rhombohedral AgPtMgBa (space group R3m, #160) by r²SCAN -> bulk elastic modulus 48 GPa
C27H41NO8S (space group P1) by r2SCAN+rVV10 shifted to the HSE06 gap -> zero-frequency electronic refractive index 1.65, ε∞ 2.72, real part of the complex refractive index at 589 nm 1.68, long-wavelength Δn 0.156, birefringence value (Δn) at λ = 589 nm 0.186, Abbe value 31